## zirconium carbide in Fm-3m, cubic, (110) surface, outermost C atom of a stepped slab, thickness 16.7 Å, in-plane cell 4.71 Å × 6.66 Å
r²SCAN results
partial charge from Bader analysis: -1.83 e
shortest C-Zr interatomic distance: 2.2 Å

## hafnium disilicide in Cmcm, orthorhombic, (010) surface, C49 structure, axes c < a < b, 21.9 Å slab, with a stepped cut in a cell of 3.64 × 7.31 Å, on one of the slab's two faces, for the Hf atom 1.41 Å below the outermost atom
r²SCAN results
partial charge from Bader analysis: 1.43 e
shortest Hf-Si interatomic distance: 2.648 Å

## sodium chloride in Fm-3m, cubic, (211) surface, Cl site 1.82 Å under the highest surface atom, stepped slab, 16.0 Å thick, 7.92 × 9.69 Å² cell
r²SCAN results
partial charge from Bader analysis: -0.87 e
shortest Cl-Na interatomic distance: 2.681 Å

## carbon in Fd-3m, cubic, (111) surface, slab thickness 18.5 Å, interlayer spacing at the cut 1.54 Å, reconstruction cell 2.52 Å × 4.36 Å, C at a depth of 2.22 Å from the outermost atom
r²SCAN results
partial charge from Bader analysis: 0.00 e
nearest-neighbor C-C distance: 1.519 Å
atomic magnetic moment: 0.02 μ_B

## titanium nitride in Fm-3m, cubic, (311) surface, 15.3 Å slab, with a stepped cut in a cell of 5.18 × 5.98 Å at 107°, for the outermost N atom
r²SCAN results
remark: r2SCAN probably overstates the clean faces' magnetism
partial charge from Bader analysis: -1.48 e
shortest N-Ti interatomic distance: 1.915 Å

## FeAl in Pm-3m, (100) surface, 17.0 Å slab, cut between atomic planes 1.42 Å apart, with Fe outermost on one side and Al on the other, reconstructed in a cell of 2.84 × 5.68 Å, on the side cut with Fe outermost, for the outermost Al atom
r²SCAN results
remark: a lower, probably false magnetic state was set aside
partial charge from Bader analysis: 0.76 e
shortest Al-Fe interatomic distance: 2.496 Å

## MgO in Fm-3m, (210) surface, 15.9 Å slab, cut between atomic planes 0.94 Å apart, with Mg and O outermost on both sides, reconstructed in a cell of 4.20 × 9.38 Å, for the Mg atom 0.10 Å below the outermost atom
r²SCAN results
partial charge from Bader analysis: 1.67 e
shortest Mg-O interatomic distance: 1.987 Å

## calcium fluoride in Fm-3m, cubic, (110) surface, fluorite-type structure, 15.4 Å slab, with a stepped cut in a cell of 3.84 × 10.87 Å, for the Ca atom 0.18 Å below the outermost atom
r²SCAN results
partial charge from Bader analysis: 1.69 e
shortest Ca-F interatomic distance: 2.22 Å

## silicon in Fd-3m, cubic, (311) surface, outermost Si atom on one side of a stepped slab, thickness 18.0 Å, in-plane cell 7.69 Å × 13.33 Å, cell angle 73°
r²SCAN results
q_Bader (lower of 2 distinct values): 0.20 e
Bader charge (higher of 2 distinct values): 0.30 e
shortest Si-Si distance (the lower of its 2 distinct values): 2.27 Å
shortest Si-Si distance (the higher of its 2 distinct values): 2.35 Å

## nickel monoaluminide in Pm-3m, cubic, (211) surface, Ni site 1.20 Å under the highest surface atom, stepped slab, 16.3 Å thick, 4.95 × 8.09 Å² cell
r²SCAN results
partial charge from Bader analysis: -1.72 e
shortest Ni-Al interatomic distance: 2.376 Å

## cobalt disilicide in Fm-3m, cubic, (100) surface, fluorite-type structure, 15.9 Å slab, with a stepped cut in a cell of 5.31 × 5.31 Å, for the outermost Co atom
r²SCAN results
remark: r2SCAN probably overstates the clean faces' magnetism
partial charge from Bader analysis: -0.43 e
shortest Co-Si interatomic distance: 2.278 Å
atomic magnetic moment: 1.16 μ_B

## barium fluoride in Fm-3m, cubic, (110) surface, fluorite-type structure, 15.3 Å slab, with a stepped cut in a cell of 4.38 × 12.39 Å, for the Ba atom 0.08 Å below the outermost atom
r²SCAN results
partial charge from Bader analysis: 1.71 e
shortest Ba-F interatomic distance: 2.543 Å